crystal, space group, case, functional, remark, result
Ba4PdRh7Cd4, Cm, -, r2SCAN+D3(BJ), doubtful: it includes the strain energy of another functional's geometry, formation energy referenced to the Pmmn phases of BaPd2Cd and BaRh2Cd 8.581 meV/atom
SrMnIrP2, I-4m2, -, DFT-PBEsol, -, volume per atom 17.3 Å^3/atom
B11 TiAg, P4/nmm, "(101) surface, 10.8 Å film", DFT (LDA), -, γ_surf 2.22 J/m2
GaAl2PAs2, Immm, -, PET-OMAD-S (machine-learned potential), -, "GH 39.43 GPa; VRH Young's modulus 103.7 GPa; ν_VRH 0.315; vL (polycrystal) 5.509 km/s; speed of sound (shear waves, polycrystal) 2.864 km/s; Debye temperature derived from elastic moduli 367.3 K"
Sr3Mg2In9, C2/m, "neutral B interstitial (B_i), 28 atoms/cell", DFT-r2SCAN, -, maximum displacement of a host atom from its unrelaxed position 0.698 Å
FeF2(010) surface, Pbcn, 11.5 Å thick, DFT-PBEsol, not the ground state, mean distance to the closest neighbouring atom 1.988 Å; slab thickness between the outermost nuclei 10.36 Å; separation of the closest pair of atoms 1.897 Å
HfTiSi2O8, C222, "neutral O vacancy (site 2 of 3), 48-atom cell", DSH, -, theoretical maximum gap around the Fermi energy 3.601 eV; theoretical electronic gap between occupied and empty levels 3.601 eV
ScSbS3, P21/m, -, rev-vdW-DF2, -, me* 0.81 m_0
SrMgAl4, P6/mmm, "(10-10) surface, 12.0 Å film", HSEsol, -, work function φ 4.18 eV
Y4SiPSe2, P2/m, -, DFT-PBEsol, -, "density of states within about 0.4 eV of the Fermi energy 0.251 states/eV per atom; GH 52.84 GPa; VRH Young's modulus 130.2 GPa; ν_VRH 0.232; vL (polycrystal) 5.435 km/s; speed of sound (shear waves, polycrystal) 3.210 km/s"
Sr2Zn4Ga3Ge, C222, "neutral Zn vacancy (site 2 of 3), 30-atom cell, from the pure elements", mBEEF, doubtful: it includes the strain energy of another functional's geometry, energy of formation 1.38 eV
Ti2InN, P63/mmc, "Gd substituting for In, 1 in 8", DFT-r2SCAN, -, spin polarization around the Fermi energy 3.51 %; net spin magnetisation per cell 10.1 Bohr magnetons; largest on-site spin moment 7.076 Bohr magnetons